With MACE-MPA-0 (machine-learned potential), we obtain for the (100) surface of BaPt2Zn2 [I4/mmm] (6.5 Å film) a surface energy of 0.81 J m-2.

With SevenNet-0 (machine-learned potential), we obtain for the (100) Ni2HfGe2 surface [I4/mmm, tetragonal] (t_film = 5.7 Å) a surface energy of 1.50 J m-2.

With r2SCAN+SOC, we obtain for the (100) TaMo surface [P4/nmm, tetragonal] (t_film = 9.6 Å) (remark: doubtful: it includes the strain energy of another functional's geometry) a surface energy of 3.52 J m-2.

Calculations on the (11-20) Hf2TaC2N surface [P3m1, trigonal] (t_film = 8.0 Å) with MACE-MPA-0 (machine-learned potential) yield a surface energy of 2.82 J m-2.

Calculations on the (10-10) Mg3Y3Ir2Au surface [P-62m, hexagonal] (t_film = 12.7 Å) with PBEsol yield a surface energy of 1.28 J m-2.

Calculations on the (100) KHS surface [Cmcm, orthorhombic] (t_film = 9.3 Å) with PBEsol yield a surface energy of 0.18 J m-2.

With HISS, we obtain for the (001) MgFe4Sn6 surface [I-42m, tetragonal] (t_film = 9.5 Å) (remark: doubtful: it includes the strain energy of another functional's geometry) a surface energy of 0.56 J m-2.

With HSE06, we obtain for the (11-20) CuSiAsS surface [R3m, rhombohedral] (t_film = 3.8 Å) (remark: doubtful: it includes the strain energy of another functional's geometry) a surface energy of 0.47 J m-2.